We ran r2SCAN+rVV10 on HfO2 in the monoclinic P21/c phase (in-plane cell vectors of the polar phase's (111) plane scaled by -1% biaxial strain, own orientation of lowest energy) (remark: not checked against measurements; the monoclinic phase is strongly distorted) and found that its ΔE relative to the polar Pca2_1 film is 32.8 meV per formula unit. When monoclinic (P21/c) ZrO2 (clamped to the polar phase's (001) plane at +1% biaxial strain, in its own lowest orientation) is calculated with LDA (remark: not checked against measurements), the ΔE relative to the polar Pca2_1 film is -41.2 meV per formula unit. When tetragonal (P42/nmc) HfO2 with Ti on 6.25% of the cation sites (clamped to the polar phase's (111) plane at +3% biaxial strain, in its own lowest orientation, one quasi-random Hf30Ti2O64 cell) is calculated with r2SCAN+rVV10 (remark: this method missed its lab check; the tetragonal cell is distorted, and is tetragonal only on average), the ΔE relative to the polar Pca2_1 film is 18.4 meV per formula unit. We ran LDA on HfO2:Si (6.25 cat%) in the monoclinic P21/c phase (on a (001) polar-phase template at 0% epitaxial strain, in its own energetically favored orientation, one Hf30Si2O64 quasirandom configuration) (remark: not checked against measurements) and found that its ΔE relative to the polar Pca2_1 film is -15.1 meV per formula unit. When Hf0.5Zr0.5O2:Ce (6.25 cat%) in the monoclinic P21/c phase (on a (001) polar-phase template at -3% epitaxial strain, in its own energetically favored orientation, one Hf15Zr15Ce2O64 quasirandom configuration) is calculated with HSE06 on r2SCAN+rVV10 geometries (remark: not checked against measurements), the ΔE relative to the polar Pca2_1 film is -38.8 meV per formula unit. We ran r2SCAN+rVV10 on La-substituted Pbca Hf0.5Zr0.5O2 (antipolar orthorhombic), La/(all cations) = 6.25%, compensating O vacancy site fraction = 1.56% (on a (001) polar-phase template at +3% epitaxial strain, in its own energetically favored orientation, one Hf15Zr15La2O63 quasirandom configuration) (remark: not checked against measurements) and found that its ΔE relative to the polar Pca2_1 film is -22.8 meV per formula unit. We ran r2SCAN on HfO2:Ba (3.12 cat%) in the monoclinic P21/c phase with compensating V_O on 1.56% of sites (on a (111) polar-phase template at +1% epitaxial strain, in its own energetically favored orientation, one Hf31BaO63 quasirandom configuration) (remark: not checked against measurements) and found that its ΔE relative to the polar Pca2_1 film is 24.4 meV per formula unit. When the tetragonal (P42/nmc) phase of ZrO2 doped with Mg on 3.12% of cation sites, with 1.56% of the O sites vacant for charge compensation (on a (111) polar-phase template at -2% epitaxial strain, in its own energetically favored orientation, one Zr31MgO63 quasirandom configuration) is calculated with r2SCAN (remark: the same calculation in r2SCAN+rVV10 missed its lab check), the ΔE relative to the polar Pca2_1 film is 0.9 meV per formula unit. We ran LDA on the tetragonal polymorph of ZrO2 (P42/nmc) with germanium replacing 6.25% of the host cations (on a (111) polar-phase template at +1% epitaxial strain, in its own energetically favored orientation, one Zr30Ge2O64 quasirandom configuration) (remark: the same calculation in r2SCAN+rVV10 missed its lab check) and found that its ΔE relative to the polar Pca2_1 film is -24.1 meV per formula unit. We ran PBEsol on Ca-substituted Pbca HfO2 (antipolar orthorhombic), Ca/(all cations) = 3.12%, compensating O vacancy site fraction = 1.56% (on a (111) polar-phase template at +3% epitaxial strain, in its own energetically favored orientation, one Hf31CaO63 quasirandom configuration) (remark: not checked against measurements) and found that its ΔE relative to the polar Pca2_1 film is 0.4 meV per formula unit. We ran PBEsol on polar orthorhombic Hf0.5Zr0.5O2 (space group 29) with cation-site Sc at 6.25% and compensating O vacancies on 1.56% of the O sublattice (on a (001) polar-phase template at +2% epitaxial strain, in its own energetically favored orientation, one Hf15Zr15Sc2O63 quasirandom configuration) (remark: not checked against measurements) and found that its ΔE relative to the polar Pca2_1 film is -13.3 meV per formula unit. When polar orthorhombic ZrO2 (space group 29) with cation-site Sr at 3.12% and compensating O vacancies on 1.56% of the O sublattice (on a (111) polar-phase template at +3% epitaxial strain, in its own energetically favored orientation, one Zr31SrO63 quasirandom configuration) is calculated with LDA (remark: not checked against measurements), the ΔE relative to the polar Pca2_1 film is 0.0 meV per formula unit. When non-polar orthorhombic (Pbcn) HfO2 with Mg on 3.12% of the cation sites and compensating vacancies on 1.56% of the O sites (clamped to the polar phase's (001) plane at 0% biaxial strain, in its own lowest orientation, one quasi-random Hf31MgO63 cell) is calculated with r2SCAN+rVV10 (remark: not checked against measurements), the ΔE relative to the polar Pca2_1 film is 91.4 meV per formula unit. We ran PBEsol on Hf0.5Zr0.5O2:Y (6.25 cat%) in the monoclinic P21/c phase with compensating V_O on 1.56% of sites (on a (001) polar-phase template at +3% epitaxial strain, in its own energetically favored orientation, one Hf15Zr15Y2O63 quasirandom configuration) (remark: not checked against measurements) and found that its ΔE relative to the polar Pca2_1 film is -109.0 meV per formula unit. When polar orthorhombic Hf0.5Zr0.5O2 (space group 29) with cation-site Ca at 3.12% and compensating O vacancies on 1.56% of the O sublattice (on a (001) polar-phase template at +1% epitaxial strain, in its own energetically favored orientation, one Zr16Hf15CaO63 quasirandom configuration) is calculated with HSE06 on r2SCAN+rVV10 geometries (remark: not checked against measurements), the ΔE relative to the polar Pca2_1 film is -4.7 meV per formula unit. We ran r2SCAN+rVV10 on tetragonal (P42/nmc) ZrO2 with Sc on 6.25% of the cation sites and compensating vacancies on 1.56% of the O sites (clamped to the polar phase's (111) plane at -1% biaxial strain, in its own lowest orientation, one quasi-random Zr30Sc2O63 cell) (remark: this method missed its lab check) and found that its ΔE relative to the polar Pca2_1 film is 3.8 meV per formula unit. When Ca-substituted Pbca ZrO2 (antipolar orthorhombic), Ca/(all cations) = 3.12%, compensating O vacancy site fraction = 1.56% (on a (001) polar-phase template at -2% epitaxial strain, in its own energetically favored orientation, one Zr31CaO63 quasirandom configuration) is calculated with r2SCAN (remark: not checked against measurements), the ΔE relative to the polar Pca2_1 film is -38.3 meV per formula unit. We ran PBEsol on polar orthorhombic ZrO2 (space group 29) with cation-site Ba at 3.12% and compensating O vacancies on 1.56% of the O sublattice (on a (001) polar-phase template at -2% epitaxial strain, in its own energetically favored orientation, one Zr31BaO63 quasirandom configuration) (remark: not checked against measurements) and found that its ΔE relative to the polar Pca2_1 film is -21.9 meV per formula unit. We ran HSE06 on r2SCAN+rVV10 geometries on polar orthorhombic ZrO2 (space group 29) with cation-site Gd at 6.25% and compensating O vacancies on 1.56% of the O sublattice (on a (111) polar-phase template at -2% epitaxial strain, in its own energetically favored orientation, one Zr30Gd2O63 quasirandom configuration) (remark: not checked against measurements; the polar phase is strongly distorted; the best-oriented polar phase is strongly distorted) and found that its ΔE relative to the polar Pca2_1 film is 0.0 meV per formula unit. When antipolar orthorhombic (Pbca) HfO2 with Ce on 6.25% of the cation sites (clamped to the polar phase's (111) plane at +3% biaxial strain, in its own lowest orientation, one quasi-random Hf30Ce2O64 cell) is calculated with r2SCAN (remark: not checked against measurements), the ΔE relative to the polar Pca2_1 film is 3.2 meV per formula unit. When Hf0.5Zr0.5O2 in the monoclinic P21/c phase (on a (001) polar-phase template at +3% epitaxial strain, in its own energetically favored orientation, one Hf16Zr16O64 quasirandom configuration) is calculated with LDA (remark: not checked against measurements), the ΔE relative to the polar Pca2_1 film is -113.6 meV per formula unit. When non-polar orthorhombic (Pbcn) Hf0.5Zr0.5O2 with Ti on 6.25% of the cation sites (clamped to the polar phase's (001) plane at 0% biaxial strain, in its own lowest orientation, one quasi-random Hf15Zr15Ti2O64 cell) is calculated with r2SCAN+rVV10 (remark: not checked against measurements), the ΔE relative to the polar Pca2_1 film is 82.2 meV per formula unit. When Y-substituted Pbca ZrO2 (antipolar orthorhombic), Y/(all cations) = 6.25%, compensating O vacancy site fraction = 1.56% (on a (001) polar-phase template at +2% epitaxial strain, in its own energetically favored orientation, one Zr30Y2O63 quasirandom configuration) is calculated with r2SCAN (remark: not checked against measurements), the ΔE relative to the polar Pca2_1 film is -11.6 meV per formula unit. We ran HSE06 on r2SCAN+rVV10 geometries on monoclinic (P21/c) Hf0.5Zr0.5O2 with Gd on 6.25% of the cation sites and compensating vacancies on 1.56% of the O sites (clamped to the polar phase's (001) plane at 0% biaxial strain, in its own lowest orientation, one quasi-random Hf15Zr15Gd2O63 cell) (remark: not checked against measurements) and found that its ΔE relative to the polar Pca2_1 film is -40.8 meV per formula unit. When polar orthorhombic (Pca21) ZrO2 with Y on 6.25% of the cation sites and Nb on 6.25% of the cation sites (clamped to the polar phase's (001) plane at -2% biaxial strain, in its own lowest orientation, one quasi-random Zr28Y2Nb2O64 cell) is calculated with r2SCAN (remark: not checked against measurements), the ΔE relative to the polar Pca2_1 film is -20.7 meV per formula unit. When polar orthorhombic (Pca21) Hf0.5Zr0.5O2 with Al on 6.25% of the cation sites and compensating vacancies on 1.56% of the O sites (clamped to the polar phase's (001) plane at -3% biaxial strain, in its own lowest orientation, one quasi-random Hf15Zr15Al2O63 cell) is calculated with r2SCAN (remark: not checked against measurements), the ΔE relative to the polar Pca2_1 film is -54.3 meV per formula unit. We ran LDA on tetragonal (P42/nmc) HfO2 with Sr on 3.12% of the cation sites and compensating vacancies on 1.56% of the O sites (clamped to the polar phase's (111) plane at +3% biaxial strain, in its own lowest orientation, one quasi-random Hf31SrO63 cell) (remark: the same calculation in r2SCAN+rVV10 missed its lab check; the tetragonal cell is distorted, and is tetragonal only on average) and found that its ΔE relative to the polar Pca2_1 film is 7.3 meV per formula unit. We ran HSE06 on r2SCAN+rVV10 geometries on Pca2₁ HfO2 with an uncompensated oxygen-vacancy concentration of 1.56% of the O sublattice (lattice-matched to the (111) plane of the polar phase at 0% biaxial strain, in its own lowest-energy orientation, Hf32O63 supercell) (remark: not checked against measurements) and found that its ΔE relative to the polar Pca2_1 film is 0.2 meV per formula unit. We ran HSE06 on r2SCAN+rVV10 geometries on orthorhombic antipolar ZrO2 (space group No. 61, Pbca) containing titanium on 6.25% of its cation sites (on a (111) polar-phase template at +2% epitaxial strain, in its own energetically favored orientation, one Zr30Ti2O64 quasirandom configuration) (remark: not checked against measurements) and found that its ΔE relative to the polar Pca2_1 film is 26.9 meV per formula unit. We ran HSE06 on r2SCAN+rVV10 geometries on orthorhombic antipolar Hf0.5Zr0.5O2 (space group No. 61, Pbca) containing silicon on 6.25% of its cation sites (on a (111) polar-phase template at -2% epitaxial strain, in its own energetically favored orientation, one Hf15Zr15Si2O64 quasirandom configuration) (remark: not checked against measurements) and found that its ΔE relative to the polar Pca2_1 film is 16.0 meV per formula unit. When the tetragonal (P42/nmc) phase of HfO2 doped with Al on 6.25% of cation sites, with 1.56% of the O sites vacant for charge compensation (on a (111) polar-phase template at +1% epitaxial strain, in its own energetically favored orientation, one Hf30Al2O63 quasirandom configuration) is calculated with HSE06 on r2SCAN+rVV10 geometries (remark: the same calculation in r2SCAN+rVV10 missed its lab check; the tetragonal cell is distorted, and is tetragonal only on average), the ΔE relative to the polar Pca2_1 film is 21.5 meV per formula unit.